Computed values

Within r²SCAN, the point defect Hf_Sc (8-fold site) in intermetallic YSc₄Ir₅ (space group P4/mmm, tetragonal) (1 in 16) is found to have a ΔE_sub of 0.05 eV.
Within HSE06, the scandium tin lead sulfide Sc₆SnPbS (space group P3m1, trigonal) is found to have a calculated E_gap of 0.00 eV.